DFT results

PET-OMAD-S+D3(BJ) (machine-learned potential) predicts that a sheet of SbAsTe3 (Pnma) (1 layer) has an E_f of 0.15 eV per atom. SevenNet-l3i5 (machine-learned potential) gives Mn₅Co (Cmmm, orthorhombic) an E_f of -0.03 eV per atom. r2SCAN gives MgSn₄ZnO₆ (Cm, monoclinic) (remark: doubtful: it includes the strain energy of another functional's geometry) an E_f of -1.54 eV per atom. OFR2 gives CaScSe₂ (P4/mmm, tetragonal) (remark: doubtful: it includes the strain energy of another functional's geometry) an E_f of -1.86 eV per atom.